DFT results

- GaAlS3 (100) (space group C2/m, No. 12), 7.6 Å film: PBEsol+D3 (remark: doubtful: it includes the strain energy of another functional's geometry) surface formation energy 0.40 J m⁻²
- ordered Zr0.5Ti0.5N (11-20) (space group R-3m, No. 166), 6.2 Å film: DFT (r2SCAN) surface formation energy 2.83 J m⁻²
- HfSnO4 (010) (space group Cmmm, No. 65), 10.3 Å film: DFT (PBE) surface formation energy 1.22 J m⁻²
- Ag2LiCl2Br (11-20) (space group P3m1, No. 156), 5.8 Å film: DFT (PBE) (remark: doubtful: it includes the strain energy of another functional's geometry) surface formation energy 0.10 J m⁻²
- ordered Sn0.5Ge0.5O2 (100) (space group I-4m2, No. 119), 7.8 Å film: DFT (r2SCAN) surface formation energy 0.97 J m⁻²
- ordered CdSe0.5Te0.5 (11-20) (space group R3m, No. 160), 11.1 Å film: DFT (PBEsol) surface formation energy 0.28 J m⁻²
- MoCr2Si6 (space group C222), (001) surface, 19.3 Å film: PET-OMAD-S (machine-learned potential) surface formation energy 1.92 J m⁻²
- ε-Ti2N (100), 12.4 Å film: SevenNet-l3i5 (machine-learned potential) surface formation energy 1.87 J m⁻²
- CsCl-type LiHg (space group Pm-3m), (110) surface, 9.2 Å film: DFT (PBEsol) surface formation energy 0.63 J m⁻²
- TaRu2Al (110) (space group P4/mmm, No. 123), 6.5 Å film: DFT (PBE) (remark: doubtful: it includes the strain energy of another functional's geometry) surface formation energy 2.40 J m⁻²
- GaAlO3 (space group R3c), (11-20) surface, 4.9 Å film: DFT (PBEsol) surface formation energy 1.75 J m⁻²
- dhcp Cu (0001), 14.5 Å film: LDA (VWN) (remark: doubtful: it includes the strain energy of another functional's geometry) surface formation energy 1.81 J m⁻² [experiment: Cu (Fm-3m): mean surface energy = 1.65 J/m²]
- AlSb (110) (space group F-43m, No. 216), 19.6 Å film: WC (remark: doubtful: it includes the strain energy of another functional's geometry) surface formation energy 0.64 J m⁻²
- SrMgScCd (110) (space group P4mm, No. 99), 5.2 Å film: DFT (LDA) surface formation energy 0.81 J m⁻²
- ordered Hf0.5Ti0.5N (010) (space group Pmmn, No. 59), 6.6 Å film: DFT (LDA) (remark: doubtful: it includes the strain energy of another functional's geometry) surface formation energy 1.92 J m⁻²
- TiRuO4 (space group Cmmm), (010) surface, 9.9 Å film: MACE-MPA-0 (machine-learned potential) surface formation energy 0.44 J m⁻²
- Ni2GaSb (100) (space group Pmn2_1, No. 31), 5.5 Å film: DFT (PBE) surface formation energy 1.10 J m⁻²
- GaAl2PAs2 (space group Imm2), (010) surface, 18.0 Å film: LAK (remark: doubtful: it includes the strain energy of another functional's geometry) surface formation energy 0.92 J m⁻²
- MnP-type NiSi (space group Pnma), (100) surface, 10.4 Å film: DFT (PBEsol) (remark: doubtful: it includes the strain energy of another functional's geometry) surface formation energy 2.42 J m⁻²
- rutile SnO2 (110) (space group P4_2/mnm, No. 136), 13.5 Å film: DFT (PBEsol) surface formation energy 1.14 J m⁻²
- ordered Hf0.8Zr0.2C (100) (space group C2/m, No. 12), 14.1 Å film: DFT (r2SCAN) (remark: doubtful: it includes the strain energy of another functional's geometry) surface formation energy 4.26 J m⁻²
- rock-salt InN (001) (space group Fm-3m, No. 225), 20.9 Å film: WC (remark: doubtful: it includes the strain energy of another functional's geometry) surface formation energy 0.90 J m⁻²
- GaAl2As3 (space group Imm2), (100) surface, 6.1 Å film: PBE+D3(BJ) (remark: doubtful: it includes the strain energy of another functional's geometry) surface formation energy 0.94 J m⁻²
- TaAl (11-20) (space group P-6m2, No. 187), 5.9 Å film: WC (remark: doubtful: it includes the strain energy of another functional's geometry) surface formation energy 2.21 J m⁻²